DFT results

At the r2SCAN+D3(BJ)+SOC level, Se_S (6-fold site) in Sc6ZrS8 (space group #225) (1 in 32) shows an average DOS within approximately ±0.4 eV of the Fermi level of 0.502 states/eV per atom.
At the DFT-r2SCAN level, neutral V_Rh in CaMg8Rh4 (space group #12) (26-atom cell) shows an average DOS within approximately ±0.4 eV of the Fermi level of 0.452 states/eV per atom.
According to DFT-PBEsol, Au_Pt in PtPdGe4 (space group #166) (1 in 4) has an average DOS within approximately ±0.4 eV of the Fermi level of 0.452 states/eV per atom.
At the rMS-RPBEl level, neutral V_Hf in Ca3YHf2As6 (space group #12) (36-atom cell) shows an average DOS within approximately ±0.4 eV of the Fermi level of 0.444 states/eV per atom.
According to DFT-HSE06, Ag_Si in ThSi2-type YSi2 (1 in 20) has an average DOS within approximately ±0.4 eV of the Fermi level of 0.337 states/eV per atom.
At the DFT-PBEsol level, Sc2ZnAl3 (space group #194) shows an average DOS within approximately ±0.4 eV of the Fermi level of 0.691 states/eV per atom.
At the SCAN+rVV10 level, a neutral O vacancy (site 3 of 4) in Hf2TaNbO8 (space group Cmm2) (24-atom cell) (remark: doubtful: the average over energy may be far from the value at the Fermi level itself, and can even change the other way) shows an average DOS within approximately ±0.4 eV of the Fermi level of 0.311 states/eV per atom.
According to DFT-HSE06, Pt_Rh in Rh3Co (space group #194) (1 in 18) (remark: doubtful: the cells may be in different spin or electronic states, so their differences needn't come from the stated change) has an average DOS within approximately ±0.4 eV of the Fermi level of 0.612 states/eV per atom, a spin polarisation in the vicinity of the Fermi level of -17.31 %, a net spin magnetization integrated over the cell of 21.76 Bohr magnetons and a maximum local spin moment of 2.507 Bohr magnetons.